DFT results

Formula  System  Functional  Remark  Ti 2p3/2 binding energy (referenced to the vacuum level of the adsorbate-free surface, calibrated to one measured line) [eV]
clean rutile TiO₂(110) surface  surface Ti atom (bonded to 5 O, and to O of the adsorbate; 1.3 Å below the adsorbate-free surface's top heavy atom; one of 2 alike) beside reacted HCOOH (split into CHO2 (on Ti) and H (on O)), coverage = 0.87/nm2  HSE06 ΔSCF on r2SCAN+rVV10 geometries  its calibration, in a metal, may not carry over; other products may be lower; less sure, as electrons probably drifted into a level that the hole pulls down; less sure for a transition metal in a compound  464.32